## aluminum antimonide (AlSb), Ca$_{Al}$
DD-RSH-CAM results
nearest-neighbour distance d$_{NN}$ of Ca (neighbour: Sb), charge +1: 3.04 Å
Δr(Ca) from the lattice site, q = +1: 1.24 Å
nearest-neighbour distance d$_{NN}$ of Ca (neighbour: Sb), charge 0: 2.94 Å
Δr(Ca) from the lattice site, q = 0: 0.88 Å
nearest-neighbour distance d$_{NN}$ of Ca (neighbour: Sb), charge -1: 2.89 Å
Δr(Ca) from the lattice site, q = -1: 0.29 Å